Task: estimate the ωB97M-V//ωB97X-D3(BJ) result for Br⁻ formation from gaseous HfBr3 by electron-induced ion-pair dissociation, leaving HfBr2⁺ (remark: not checked against measurements).
Answer: thermochemical onset at 0 K 8.62 eV

Q: What does r2SCAN-D4//ωB97X-D3(BJ) give for dissociative electron ionisation of an isolated Rh(CO)(N2) molecule into Rh(N2)⁺, neutral CO and 2 outgoing electrons (remark: not checked against measurements)?
A: The thermochemical onset at 0 K is 9.96 eV.

Task: estimate the CCSD(T)//ωB97X-D3(BJ) result for the gas-phase dissociative electron attachment e⁻ + Mo(O)MeCl → Mo(O)Me + Cl⁻ (remark: not checked against measurements; some of this molecule's thresholds have a large triples correction).
Answer: thermochemical onset at 0 K 1.13 eV

Q: What does r2SCAN-D4//ωB97X-D3(BJ) give for electron-impact production of Cl⁺ from gaseous PCl with neutral P and 2 free electrons in the final state (remark: not checked against measurements)?
A: The thermochemical onset at 0 K is 16.53 eV.

Task: estimate the HSE06 (relaxed in HSE06) result for interstitial O in amorphous In-Ga-Zn oxide (In:Ga:Zn = 4:1:1) (at a site where it rests at charge 0 as a peroxide ion, with O bonded to In at 2.10 Å, In at 2.37 Å, and O bonded to In at 2.23 Å, In at 2.28 Å) (remark: a learned potential made the glass; not checked against measurements, and a related check on crystals missed; one site in one model; a lower form of another sort isn't counted).
Answer: effective electron correlation energy (U) -1.04 eV

Task: estimate the r2SCAN+rVV10 result for Ge-doped orthorhombic Pbcn Hf0.5Zr0.5O2 with 18.8% of cation sites doped (fully relaxed Hf13Zr13Ge6O64 supercell, one special quasi-random structure).
Answer: ECN of Ge 5.4, d_mean(Ge), bond length 1.900 Å, ECN of Hf 5.8, d_mean(Hf), bond length 2.080 Å, ECN of Zr 6.1 and d_mean(Zr), bond length 2.117 Å

Q: What does PBEsol ΔSCF on r2SCAN+rVV10 geometries give for a surface O atom (bonded to 3 Mo, and to Ru of the adsorbate; 0.1 Å above the adsorbate-free surface's top heavy atom) beside reacted tricarbonyl(1,3-cyclohexadiene)ruthenium (split into C8H8O2Ru (on Mo and O) and CO (on Mo)) on (110) surface of molybdenum with a 2×1 superstructure of oxygen in threefold hollows at half-monolayer coverage (θ = 0.89 nm⁻²) (remark: its lab check passed, but had no case like this; other products may be lower)?
A: The O 1s core-level binding energy relative to E_F (calibrated against one experimental peak) is 530.67 eV.

Task: estimate the HSE06 on r2SCAN geometries result for a Ga atom (bonded to 4 O; 3.63 Å from the defect) at interstitial H (charge -1; as H on metal; nearest metals Ga at 1.6 Å, Zn at 1.7 Å, Ga at 2.5 Å, Ga at 3.0 Å and In at 3.0 Å) in amorphous In-Ga-Zn oxide (In:Ga:Zn = 2:3:1) (remark: such values missed their lab check; a learned potential made the glass; usually not the lowest form at this charge; includes a lasting rearrangement of the glass).
Answer: ⁷¹Ga QCC (C_Q) -14.1 MHz

Q: What does rev-vdW-DF2 on r2SCAN+rVV10 geometries give for the reaction Si-N + H2S → Si-SH + H-N of one molecule with one Si-N bond in hydrogenated a-SiCN containing 39 atom % H (Si36N22C28H54 supercell) (for cleavage of one typical 1.81 Å bond between the Si under attack (bound to 1 H, 1 N, 2 C) and the departing N (bound to 3 Si, at 109° and 123° to that bond)) (remark: barely checked against measurements; the glass is a bond-switching model; probably about 0.2 eV too low, to judge by coupled cluster on molecules; includes a lasting rearrangement of the glass)?
A: The ΔE‡ (relative to the separated gas molecule and glass) is 1.15 eV.

Q: What does DFT (r2SCAN) give for slip by 1/6[-1-12] on the (111) plane in zirconium carbide [Fm-3m]?
A: The length of the slip vector, b is 1.924 Å.

Q: What does PBEsol ΔSCF on r2SCAN+rVV10 geometries give for an F atom (bonded to Si, and to Hf of the surface; one of 2 alike) of intact adsorbed SiF4 on monoclinic HfO2(-111) hydroxylated to 2.3 bridged and 2.3 terminal OH groups/nm² (θ = 0.76 nm⁻²) (remark: not checked against measurements)?
A: The ΔBE(F 1s) vs. F bonded to Si in SiF4(g) is -3.84 eV.

Task: estimate the r2SCAN+rVV10//rev-vdW-DF2 result for the reaction Si(CH3)(N(C(CH3)(NCH(CH3)2))(CH(CH3)2))* → iPr-amd* + SiCH3* on Co(0001) (iPr-amd: N,N'-diisopropylacetamidinate) (remark: the same calculation in rev-vdW-DF2 missed its lab check; its magnetic state may differ from rev-vdW-DF2's).
Answer: energy barrier for the surface reaction from the adsorbed initial state 0.28 eV

Q: What does r2SCAN+rVV10 give for the reaction BCl3(g) + H* → BCl2* + HCl(g) (exchange with a surface group; the two bonds swap partners) at a surface Ge atom on H-covered Ge(110) (1.36 nm² cell) (remark: not checked against measurements)?
A: The activation barrier from the adsorbed state is 1.69 eV, the transition-state energy relative to the separated reactants is 1.41 eV, the reverse reaction barrier relative to the adsorbed product state is 0.82 eV and the E_a,overall incl. desorption (largest energy increase from any state to a later one) is 1.69 eV.

Task: estimate the r2SCAN with HSE06 band edges result for Na on B's site in cubic BAs [F-43m].
Answer: highest stable charge q 1 e and minimum stable charge q_min -2 e

Q: What does CCSD(T)//ωB97X-D3(BJ) give for gaseous nHexNH2 (name: hexylamine)?
A: The vertical ionization energy is 9.45 eV and the IE_ad is 8.61 eV.

Task: estimate the r2SCAN+rVV10 with HSE06 band edges + a hydrogenic model with r2SCAN's band mass result for interstitial Cu in 2H-MoSe2 [P63/mmc] (in the growth that favours it most, with chemical potentials relative to the elements of 0 eV for Cu) (remark: a lower state may be missing; not checked against measurements).
Answer: defect formation energy at the valence band maximum (q = 0) 1.80 eV